Simulation summary

Calculations on Zn₂TaN₃ (Cmc2₁) with r2SCAN yield an average volume per atom of 13 Å^3/atom.
With r2SCAN+rVV10, we obtain for Cd₄AuAl(BF₄)₄F₁₂ (P1̄) an average volume per atom of 12 Å^3/atom.
Calculations on GaRhV₂O₈ (C2/m) with r2SCAN+U yield an average volume per atom of 12 Å^3/atom.
Calculations on Ac₃Th₅O₁₄ (R3̄m) with r2SCAN yield an average volume per atom of 17 Å^3/atom.
Calculations on KMgAs (P4/nmm) with r2SCAN+rVV10 yield an average volume per atom of 26 Å^3/atom.
With r2SCAN+rVV10, we obtain for Cu(BF₄)F₂ (P2₁/c) an average volume per atom of 11 Å^3/atom.
With HSE06, we obtain for Bi₈In₃IrTa₃SbO₂₈ (P1) an average volume per atom of 14 Å^3/atom.
Calculations on Mg₂GeTe₄ (Fd3̄m) with r2SCAN+rVV10 yield an average volume per atom of 30 Å^3/atom.
Calculations on Y₅Ru₃ (P6₃/mcm) with PBEsol yield an average volume per atom of 22 Å^3/atom.
Calculations on Ti₂Al₃N (P6₃/mmc) with PBEsol yield an average volume per atom of 14 Å^3/atom.
With r2SCAN+rVV10, we obtain for Ni₂SnI₆ (R3m) an average volume per atom of 33 Å^3/atom.
With HSEsol, we obtain for TlMg₃Cd₄Zn₈Se₁₆ (P4̄2m) an average volume per atom of 25 Å^3/atom.
Calculations on TaSiSb (P4/nmm) with vdW-DF-cx yield an average volume per atom of 18 Å^3/atom.
With rev-vdW-DF2, we obtain for La3In2Se5 (Cmmm) an average volume per atom of 29 Å^3/atom.
With PBEsol, we obtain for WB₆O₁₂ (R3̄) an average volume per atom of 11 Å^3/atom.
Calculations on LuIrAl₄GeSi (R3m) with r2SCAN yield an average volume per atom of 19 Å^3/atom.